{"compound": "dissociation of adsorbed CH3CCH into adsorbed CH2CCH and H on Ir(100)", "method": "harmonic transition-state theory on RPBE//rev-vdW-DF2", "log10 of the forward rate coefficient in s⁻¹ at 200 °C": 5.5, "log10 of the forward rate coefficient in s⁻¹ at 300 °C": 6.8, "log10 of the forward rate coefficient in s⁻¹ at 400 °C": 7.7, "log10 kb (s⁻¹ per site, unit coverages) at 300 °C": 6.5, "log₁₀ of the surface reaction probability per collision from the gas phase at 300 °C": 0.0}
{"compound": "reaction Rh(C2H4)2(Cp)* → Rh(C2H4)(Cp)* + C2H4* on Rh(111) precovered with 7.6 CO per nm²", "system": "periodic surface cell of 1.57 square nanometres", "method": "harmonic transition-state theory on optB88-vdW//rev-vdW-DF2", "remark": "the same calculation in rev-vdW-DF2 missed its lab check on clean surfaces' barriers; may be too fast, as any rise to the separated fragments isn't counted", "log10 of the forward rate coefficient in s⁻¹ at 200 °C": -10.2, "log10 of the forward rate coefficient in s⁻¹ at 300 °C": -6.1, "log10 of the forward rate coefficient in s⁻¹ at 400 °C": -3.3}